r2SCAN predicts that HfNb3Ge4Sb3Te (P4mm, No. 99) has a K0 of 116 GPa. r2SCAN gives Ta2WC3 (P-3m1, No. 164) a K0 of 355 GPa. r2SCAN gives Li7Zn4GaN6 (C222, No. 21) a K0 of 121 GPa. r2SCAN gives LuZr2NiPt2Sn2Bi (C222_1, No. 20) a K0 of 124 GPa.